Simulation summary

## a shorted capacitor of polar (Pca21) Hf0.5Zr0.5O2 (001) on Ti-ended TiN(111) and under Ta-ended TaN(111), 8 cation planes thick, ordered alloy, rock-salt TiN and rock-salt TaN strained to fit the film, abrupt single-domain model, polarization counted from cubic fluorite, polarized toward the top interface, at the interface that the polarization points away from
r2SCAN+rVV10 results
remark: not checked against measurements
areal density of contacts between oxygen in the film and titanium in the electrode: 22.7 per nm²
minimum distance between O in the film and Ti in the electrode: 2.07 angstrom
interatomic distance averaged over O(film)···Ti(electrode) contacts: 2.15 angstrom
areal density of contacts between zirconium in the film and titanium in the electrode: 13.9 per nm²
minimum distance between Zr in the film and Ti in the electrode: 2.94 angstrom
interatomic distance averaged over Zr(film)···Ti(electrode) contacts: 3.49 angstrom